{"formula": "Cr8O21", "sg": "P-1, triclinic", "xc": "r2SCAN", "volume [Å³/atom]": 13.9}
{"formula": "Cd2ZnS3", "sg": "Cmc21", "xc": "r2SCAN", "volume [Å³/atom]": 23.3}
{"formula": "Co3Zn5", "sg": "Cmmm", "xc": "r2SCAN", "volume [Å³/atom]": 12.5}
{"formula": "FeSb2O6", "sg": "P4_2/mnm, tetragonal", "xc": "HSE06", "volume [Å³/atom]": 11.4}
{"formula": "Ag2CdSiSe3S", "sg": "Pc, monoclinic", "xc": "r2SCAN", "volume [Å³/atom]": 24.9}
{"formula": "SrAg2GeS4", "sg": "I222, orthorhombic", "xc": "r2SCAN", "volume [Å³/atom]": 22.6}
{"formula": "Y6Ni2Rh", "sg": "Immm", "xc": "r2SCAN", "volume [Å³/atom]": 23.8}
{"formula": "LiZr3Te6", "sg": "P-3m1, trigonal", "xc": "r²SCAN+rVV10", "volume [Å³/atom]": 28.4}
{"formula": "ZrTe4", "sg": "P2_1/m, monoclinic", "xc": "optB86b-vdW", "volume [Å³/atom]": 32.9}
{"formula": "Al5Se8", "sg": "F-43m, cubic", "xc": "r2SCAN", "volume [Å³/atom]": 21.9}
{"formula": "NdMnO4", "sg": "I41/amd", "xc": "r²SCAN+U", "volume [Å³/atom]": 14.3}
{"formula": "HgZn2Se3", "sg": "Cc, monoclinic", "xc": "r²SCAN+rVV10", "volume [Å³/atom]": 24.4}